Within rev-vdW-DF2, the reaction Me-amd* + N2H4* → HMe-amd* + NH2NH* on Ir(111) (HMe-amd: N,N'-dimethylacetamidine, Me-amd: N,N'-dimethylacetamidinate) (remark: this method missed its lab check; the barrier may be too low, as DFT didn't follow the whole path) is found to have an activation barrier from the separately adsorbed reactants of 0.66 eV.
cubic LiPtIn2 in Fm-3m, #225 (relaxed using the r2SCAN functional) was studied in PBEsol + Boltzmann transport with a constant relaxation time (remark: the same calculation in r2SCAN missed its lab check on Hall coefficients for a constant mean free path), where its ordinary weak-field Hall coefficient at 295 K (negative if electron-like) equals 1.81 ×10⁻¹⁰ m³/C.
dissociative electron attachment to gas-phase Co(CO)2(NO) producing Co(CO)(NO)⁻ and CO was studied in r2SCAN-D4//ωB97X-D3(BJ) (remark: not checked against measurements), where its thermochemical threshold energy at 0 K equals 0.35 eV.
an O vacancy with added 2 H near the interface of amorphous SiO2 on amorphous InGaZnO4 (model 2) (2.3 Å into the amorphous InGaZnO4 from interface 1) was studied in r2SCAN (remark: one site in one model; shallow levels aren't counted; the passivant doesn't stay bonded at the defect; the defect moves or rebonds away from this site; its depth differs with its charge), where its stable charge across the gap of amorphous InGaZnO4 equals 4 e.
Within r2SCAN+SOC + Boltzmann transport with a constant relaxation time, shandite (Ni3Pb2S2) (relaxed using the r2SCAN functional) (remark: the same calculation in r2SCAN missed its lab check on Hall coefficients for a constant mean free path) is found to have an ordinary weak-field Hall coefficient at 295 K (negative if electron-like) (field along a) of -19.0 ×10⁻¹⁰ m³/C, an ordinary weak-field Hall coefficient at 295 K (negative if electron-like) (field along c) of -24.6 ×10⁻¹⁰ m³/C and an ordinary weak-field Hall coefficient at 295 K (negative if electron-like) (averaged over directions) of -20.9 ×10⁻¹⁰ m³/C.
gaseous TiCl3(NSi2H6) (NSi2H6: disilylamido) was studied in PBE0-D3(BJ), where its dipole moment equals 2.36 D, its HOMO energy equals -8.45 eV, its theoretical HOMO-LUMO gap equals 5.35 eV, its zero-point energy equals 160.6 kJ/mol, its standard entropy at 298 K equals 464 J/(mol K) and its harmonic wavenumber of the strongest infrared band equals 916 cm-1.
The etch step (*O)3Si(OH) + H2O(g) → (*O)2Si(OH)2 + *OH (H2O breaking the Si-O back bond) on amorphous SiO2 with 2.1 OSiMe3 and 2.1 OH per nm² (at the Si that starts bonded to O at 1.60, O at 1.61, O at 1.62 and O at 1.65 Å, whose 1.65 Å bond breaks, 1.45 nm² cell) was studied in r2SCAN+rVV10 (remark: this method missed its lab check on barriers; a higher saddle may lie on the way; one patch of a glass that a learned potential made; one site of one small amorphous model), where its activation barrier (from the adsorbed state) equals 1.55 eV, its transition-state energy (relative to the separated reactants) equals 0.96 eV and its reverse barrier equals 1.09 eV.
Within r2SCAN, the Ni_Al substitution at the CSL Σ9 (221)[1-10] symmetric tilt boundary in NiAl (CsCl structure) (boundary-plane supercell of 0.74 nm² containing one antisite atom) (remark: not checked against measurements) is found to have a segregation energy from a substitutional site in bulk NiAl (negative if bound) (most stable site) of -0.28 eV.
Within LAK on r2SCAN geometries, a Zn atom (neighbours O at 1.89, 1.90 and 1.97 Å; nearest metal In at 2.97 Å; 1.92 Å from the defect) at an O vacancy (charge +1; the missing O was bonded to 3 In and 1 Zn; nearest metals Zn at 1.9 Å, In at 2.0 Å, In at 2.4 Å, In at 2.7 Å and Zn at 3.5 Å) in amorphous In-Ga-Zn-O (In:Ga:Zn = 2:1:1) (remark: a learned potential made the glass; this form is never the stable one in HSE06) is found to have a net s spin on the atom (in its PAW sphere) of 0.009 electrons, a net p spin on the atom (in its PAW sphere) of 0.026 electrons and a net d spin on the atom (in its PAW sphere) of 0.017 electrons.
Within transition-state theory on ωB97M-V//PBE0-D3(BJ), the gas-phase reaction GaMe2(OiPr) → GaMe2(OH) + propene (remark: not checked against measurements) is found to have a log10 of the high-pressure rate constant in s⁻¹ (200 °C) of -15.3, a log10 of the high-pressure rate constant in s⁻¹ (300 °C) of -10.2 and a log10 of the high-pressure rate constant in s⁻¹ (400 °C) of -6.6.
the gas-phase reaction [Ga(OSiMe3)3]2 → 2 Ga(OSiMe3)3 was studied in ωB97M-V//PBE0-D3(BJ) (remark: not checked against measurements), where its dissociation enthalpy at 298 K equals 245.9 kJ/mol, its Gibbs energy of reaction at 298 K and 1 bar equals 174 kJ/mol, its Gibbs energy of reaction at 500 K and 1 bar equals 123 kJ/mol and its Gibbs energy of reaction at 700 K and 1 bar equals 74 kJ/mol.
Within rev-vdW-DF2, CO2* on O-precovered Mo(110), 10.7 O nm⁻² (1.12 nm² surface supercell) (remark: the layer has a lower arrangement that the search missed) is found to have a shortest bond from adsorbate C to surface Mo of 2.18 Å, a shortest bond from adsorbate O to surface Mo of 2.19 Å and a longest O-C bond length within the adsorbate of 1.32 Å.
A surface Al atom (bonded to 5 O; 1.5 Å below the adsorbate-free surface's top heavy atom) beside reacted SiMe3(OMe) (split into C3H9OSi (on Al and O) and CH3 (on Al)) on bare α-Al2O3(0001) (coverage 0.73 per nm²) was studied in r2SCAN ΔSCF on r2SCAN+rVV10 geometries (remark: its lab check passed, but had no case like this; other products may be lower), where its core-level Al 2p3/2 binding-energy shift (relative to the substrate's own line) equals 0.22 eV, its initial-state part of the Al 2p3/2 shift (relative to the substrate's own line) equals 0.10 eV and its final-state (screening) part of the Al 2p3/2 shift (relative to the substrate's own line) equals 0.12 eV.
Within transition-state theory on optB88-vdW//r2SCAN+rVV10, the reaction MoO2Cl2 → MoO2Cl* + Cl* at a full inhibitor layer of butanal (bound by butanal → C4H7O* + ½ H2; 4.0 per nm²), less one molecule per cell, on clean W(110) surface (A = 1.48 nm², P = 10 Pa) (remark: not checked against measurements; an unconfirmed saddle; the product can fall back, so it assumes a further step that takes 1 s; with estimated vibrations) is found to have a log10 of the net rate per site in s⁻¹, ignoring competing reactions (250 °C) of -1.1, a log10 of the net rate per site in s⁻¹, ignoring competing reactions (400 °C) of -0.8 and a log10 of the net rate per site in s⁻¹, ignoring competing reactions (550 °C) of -0.7.
Within PBEsol on HSE06 geometries, Si on Zn's site next to a vacancy of Zn in wurtzite ZnO in P63mc (charge +2, spin 1, about Cs symmetry, nucleus: O with 4 Zn at 1.95 to 1.98 Å, 3.03 Å from the atom with the most spin, mean of 2 alike) is found to have an isotropic ¹⁷O hyperfine coupling a of -0.40 MHz, an axial ¹⁷O hyperfine coupling b (A∥ = a + 2b) of -3.21 MHz, a quadrupole coupling eQVzz/h of ¹⁷O of -0.59 MHz and a net spin on the atom (in its Voronoi cell) of 0.045 electrons.
the gas-phase dissociative electron attachment e⁻ + SnMe2(SiH3) → SnMe2 + SiH3⁻ was studied in B2GP-PLYP-D3(BJ)//ωB97X-D3(BJ) (remark: not checked against measurements), where its thermochemical threshold energy at 0 K equals 0.38 eV.
Within r2SCAN+rVV10, ZnMe2 adsorbed on bare Co(0001) (coverage 1.19 per nm², intact) (remark: at best metastable, as a reacted form is lower in r2SCAN+rVV10) is found to have a net Bader charge on the adsorbate of -0.08 e, a work function change on adsorption of -0.36 eV and a magnitude of the adsorbate's Hirshfeld spin moment of 0.02 μB.
Within r2SCAN + T-matrix and Boltzmann transport, P on O's site in wurtzite BeO in P63mc (neutral, 1 unpaired electron, 1e20 defects/cm³, averaged over directions) (remark: this method missed its lab check; leaves out scattering by the defect's spin or reorientation; the change in the bonds probably reaches beyond the atoms calculated) is found to have a lattice thermal conductivity at 300 K (with only the defect's mass change) of 257 W/(m K) and a lattice thermal conductivity at 300 K (with only the defect's force-constant change) of 137 W/(m K).
Within binary-encounter-Bethe (BEB) theory on Hartree-Fock orbitals with an ωB97M-V threshold, gaseous Hf(EtCp)(NMe2)3 (name: tris(dimethylamido)(ethylcyclopentadienyl)hafnium) (remark: not checked against measurements; Hartree-Fock's electronic state may differ from DFT's) is found to have a total electron-impact ionization cross section at 8 eV of 0.226 Å², a total electron-impact ionization cross section at 10 eV of 1.27 Å², a total electron-impact ionization cross section at 12 eV of 2.98 Å², a total electron-impact ionization cross section at 15 eV of 6.55 Å², a total electron-impact ionization cross section at 20 eV of 15.5 Å² and a total electron-impact ionization cross section at 30 eV of 29.1 Å².
The reaction O(surface) + 2 HF(g) → 2 F(surface) + H2O(g) on initially clean α-MoO3(010) surface with 1.5 O atoms per nm² each replaced by 2 F (surface unit cell of 1.29 nm²) was studied in r2SCAN+rVV10 (remark: not checked against measurements; the slab may be too thin), where its mean reaction energy (from zero up to this coverage) equals -0.32 eV and its mean reaction energy (from 0.8 per nm² up to this coverage) equals -0.64 eV.
Within r2SCAN+rVV10, a shorted capacitor of tetragonal (P4mm) PbZr0.5Ti0.5O3 (001) between Cu(001) electrodes (17 cation planes thick, ending in (Zr,Ti)O2, ordered alloy, fcc Cu strained to fit the film, abrupt single-domain model, at the interface that the polarization points away from) (remark: not checked against measurements) is found to have a distance from the film's outermost cations to the electrode's first plane of 2.36 Å, a buckling of the electrode's first plane of 0.53 Å, a Bader charge of the nearer half of the electrode of 2.61 e/nm², a mean Bader charge of the film's outermost O of -1.25 e and a greatest height of the film's O beyond its outermost cations of 0.35 Å.
An O atom (neighbours Ga at 1.82 Å (which has 3 O), In at 2.12 Å (5 O), In at 2.43 Å (6 O); 3.49 Å from the defect) at an O vacancy holding one H (charge 0; as H on metal; the missing O was bonded to 2 In, 1 Ga and 1 Zn; nearest metals Zn at 1.9 Å, Ga at 1.9 Å, In at 2.0 Å, In at 2.4 Å and Zn at 3.2 Å) in melt-quenched amorphous InGaZnO4 (quench rate 3 K/ps) was studied in r2SCAN (remark: not checked against measurements; a learned potential made the glass; it may ionize in a larger cell; this form is never the stable one in HSE06), where its isotropic ¹⁷O hyperfine coupling equals -44.2 MHz, its principal ¹⁷O hyperfine value (smallest in size) equals -27.9 MHz, its principal ¹⁷O hyperfine value (middle in size) equals -28.8 MHz and its principal ¹⁷O hyperfine value (largest in size) equals -75.9 MHz.
An interstitial fluorine atom (F_{i}) in cubic Ag in Fm-3m, #225 was studied in LAK + defect scattering theory, where its residual resistivity in the dilute limit equals 3.29 μΩ cm per at.%.
The etch step (*Ge)(*GeH)(*Si)Si(OH) + H2O(g) + H2O(g) → (*Ge)(*GeH)Si(OH)2 + *SiH + H2O(g) (H2O breaking the Si-Si back bond, with a second H2O as the proton's relay) on H-covered Si0.5Ge0.5(100) surface (2×1, 1 H on each dimer atom) (initial d(Si–O) = 1.66 Å, d(Si–Si) = 2.36 Å, d(Si–Ge) = 2.41 and 2.47 Å at the reacting Si, 2.36 Å bond cleaved, 1.22 nm² supercell) was studied in HSE06-D3(BJ)//r2SCAN+rVV10 (remark: not checked against measurements; one random arrangement of the alloy), where its co-adsorption energy of both molecules before reaction (negative if bound) equals -0.90 eV, its reaction energy (from the separated reactants to the separated products) equals -0.33 eV, its reaction energy (from the separated reactants to the separated products, at the best site found) equals -0.38 eV, its reaction energy (from the separated reactants to the adsorbed products, before desorption) equals -0.72 eV and its desorption energy of the gaseous product equals 0.38 eV.
A Zn atom (neighbours O at 1.92, 1.96, 2.00 and 2.27 Å; nearest metal Zn at 2.83 Å) in amorphous In-Ga-Zn-O (In:Ga:Zn = 1:3:6) (pristine, quenched model 1) was studied in HSE06 ΔSCF on r2SCAN geometries (remark: not checked against measurements; a learned potential made the glass), where its core-level Zn 2p binding-energy shift (relative to its element's mean in the defect-free film) equals 0.62 eV.
the hcp Ru(0001) / 7.1 N atoms per nm² / fcc Rh(111) junction (listed from the bottom up, strained by up to 0.3%, close-packed rows parallel) was studied in r2SCAN + Landauer transport (remark: this method missed its lab check on sharp joins of pure metals; an idealized interface; it has moments that may be an artifact), where its specific resistance equals 0.852 fΩ m², its mean electron reflection probability (incident from the lower Ru) equals 57.5 %, its mean electron reflection probability (incident from the upper Rh) equals 66.5 % and its Landauer conductance per area equals 0.7278 ×10¹⁵ S/m².
the reaction NbI2(g) + e⁻ → NbI(g) + I⁻(g) was studied in ωB97M-V//ωB97X-D3(BJ) (remark: not checked against measurements), where its thermochemical threshold energy at 0 K equals 0.45 eV.
Within r2SCAN, an In atom (bonded to 5 O; 3.30 Å from the defect) at interstitial H (charge -1; as H on metal; nearest metals Ga at 1.8 Å, In at 1.9 Å, Ga at 2.8 Å, In at 3.1 Å and In at 3.3 Å) in amorphous In-Ga-Zn-O (In:Ga:Zn = 2:2:1) (remark: such values missed their lab check, which had only other elements; a learned potential made the glass; usually not the lowest form at this charge) is found to have a quadrupole coupling C_Q of ¹¹⁵In of 251 MHz and a field-gradient asymmetry η of 0.50.
An O atom (bonded to 2 In and 2 Zn; 2.74 Å from the defect) at an O vacancy (charge +2; the missing O was bonded to 1 In, 1 Ga and 2 Zn; nearest metals Zn at 2.0 Å, Ga at 2.1 Å, In at 2.3 Å, Zn at 2.8 Å and Zn at 3.0 Å) in amorphous In-Ga-Zn-O (In:Ga:Zn = 5:1:6) was studied in LAK on r2SCAN geometries (remark: such values missed their lab check; a learned potential made the glass), where its quadrupole coupling C_Q of ¹⁷O equals 3.29 MHz.
A Ga atom (neighbours O at 1.83, 1.88, 1.95 and 2.07 Å; nearest metal Ga at 2.99 Å; 1.67 Å from the defect) at an O vacancy (charge +1; the missing O was bonded to 3 Ga; nearest metals Ga at 1.7 Å, Ga at 1.7 Å, Zn at 3.1 Å, Ga at 3.3 Å and Zn at 3.3 Å) in amorphous In-Ga-Zn-O (In:Ga:Zn = 1:3:2) was studied in HSE06 on r2SCAN geometries (remark: a learned potential made the glass; this form is never the stable one in HSE06), where its net s spin on the atom (in its PAW sphere) equals 0.017 electrons, its net p spin on the atom (in its PAW sphere) equals 0.030 electrons and its net d spin on the atom (in its PAW sphere) equals 0.014 electrons.
Within PBEsol, tetragonal (P42/nmc) HfO2 with Al on 3.12% of the cation sites and Ta on 3.12% of the cation sites (stress-free, one quasi-random Hf30AlTaO64 cell) (remark: not checked against measurements; the tetragonal cell is distorted, and is tetragonal only on average) is found to have a shortest edge of the pseudocubic cell of 5.044 Å, a middle edge of the pseudocubic cell of 5.076 Å and a longest edge of the pseudocubic cell of 5.211 Å.
Substitutional tin on the indium site (Sn_{In}) in InN (charge state +1) was studied in HSE06, where its distance from Sn to N (the 4 nearest N) equals 2.08 Å and its stretching force constant between Sn and N (the 4 nearest N) equals 9.6 eV/Å².